Calculated properties

With r²SCAN+D3(BJ)-ATM+SOC, we obtain for the point defect Hg_Ga in tetragonal CaZn3Ga [I4mm] (1 in 5) (remark: doubtful: it includes the strain energy of another functional's geometry) a substitution energy of 0.18 eV.
With vdW-DF2, we obtain for the point defect Mn_Cu in hexagonal Co4NiCu [P-6] (1 in 6) (remark: doubtful) a net spin moment of the cell of 43.72 μB.
With LDA, we obtain for a (100)-oriented tetragonal NbRh2Zn surface [I4/mmm] (8.1 Å film) a density of states within about 0.2 eV of the Fermi level of 0.867 states/eV per atom.
Calculations on the point defect Zn_Mn in AlB2-type MnB2 (1 in 8) with MS1 yield a density of states within about 0.4 eV of the Fermi level of 0.172 states/eV per atom, a spin polarisation near the Fermi level of -3.03 %, a net spin moment of the cell of 4.431 μB and a largest spin moment on one atom of 3.290 μB.
Calculations on the point defect Ga_Cu in wurtz-stannite Cu2HgSiS4 (1 in 8) with PBEsol yield a calculated widest gap near the Fermi level of 0.265 eV and a calculated gap between filled and empty levels of 0.000 eV.
Calculations on a sheet of OsO2Cl2 with PBEsol yield a density of states within about 0.4 eV of the Fermi level of 0.717 states/eV per atom.
With HSE06, we obtain for a (110) thin film of LaCu2SnSb (about 9 Å thick ({100} on the underlying tetragonal axes)) a work function of 3.92 eV.
Calculations on monoclinic Y2Rh2Zn [C2/c] with r²SCAN+SOC (remark: doubtful: it includes the strain energy of another functional's geometry) yield a formation energy of -0.80 eV/atom.
Calculations on a (11-20)-oriented rhombohedral MgCu2Se2 surface [R-3m] (3.9 Å film) with PBEsol yield an ionization energy of 4.98 eV.
With r²SCAN+rVV10+SOC, we obtain for a neutral Cd vacancy in PbCdSTe [Pmm2] (32-atom cell, from the pure elements) (remark: doubtful: it includes the strain energy of another functional's geometry) a formation energy of 0.97 eV.
With CAM-B3LYP, we obtain for the point defect Cd_Mn in monoclinic SrMnF5 [C2/c] (1 in 4) (remark: not the ground state) a calculated gap between filled and empty levels of 6.478 eV, a net spin moment of the cell of 11 μB and a largest spin moment on one atom of 3.383 μB.
Calculations on orthorhombic Ti2MoGe2Si4 [C222] with r²SCAN+SOC yield a formation energy of -0.42 eV/atom.
With HSE06, we obtain for trigonal MgCd3S3Se [P3m1] a formation energy of -0.96 eV/atom.
Experiment gives Fe (Im-3m) a work function of 4.4 eV ((001) face, approximate value). With PBEsol, we obtain for the (001) surface of A15 Fe [Pm-3n] (9.4 Å film) a work function of 4.11 eV.
Calculations on a (100)-oriented CrB-type NbB surface [Cmcm] (4.9 Å film) with r²SCAN yield a surface energy of 3.95 J/m2.
Calculations on the (110) surface of SiGe [Fmmm] (12.7 Å film, hydrogen-capped) with HSEsol yield an ionization energy of 4.78 eV.
With r²SCAN+D4, we obtain for the point defect Au_Cu (site 3 of 3) in orthorhombic Sr5Cu3 [Fmmm] (1 in 12) a density of states within about 0.4 eV of the Fermi level of 0.662 states/eV per atom.
With PBEsol, we obtain for the point defect Se_Br (site 1 of 3) in orthorhombic K2CuBr3 [Pnma] (1 in 24) a substitution energy of 2.19 eV.
With r²SCAN+SOC, we obtain for a (100)-oriented tetragonal YPtZnAl2 surface [I4mm] (12.2 Å film) a surface energy of 1.54 J/m2.
Calculations on a (101)-oriented anti-rutile Ti2N surface (10.2 Å film) with PBEsol yield a work function of 3.08 eV.
With MACE-MPA-0+D3(BJ) (machine-learned potential), we obtain for monoclinic CdGa2GeO6 [C2/c] a lowest optical phonon at the zone centre (negative if imaginary) of 35.70 cm⁻¹.
With PET-MAD-S 1.6 (machine-learned potential), we obtain for a (11-20)-oriented hexagonal Ta4SnC2As surface [P-6m2] (6.5 Å film) a surface energy of 2.31 J/m2.
Calculations on a (110)-oriented tetragonal Zr3In2Al surface [P4/mmm] (6.5 Å film) with r²SCAN yield a work function of 3.86 eV.
Calculations on a (11-20)-oriented rhombohedral SrLaTeSe surface [R3m] (11.0 Å film) with TASK yield a density of states within about 0.2 eV of the Fermi level of 0.351 states/eV per atom.